* rhombohedral yttrium oxyfluoride (#166), phosphorus interstitial defect (P$_{i}$): r²SCAN (remark: this charge state isn't settled) Bader charge of the P atom in charge state +5 3.87 e, Bader charge of the P atom in charge state +3 2.28 e, Bader charge of the P atom in charge state +1 0.92 e, Bader charge of the P atom in charge state -1 -0.42 e, Bader charge of the P atom in charge state -3 -1.74 e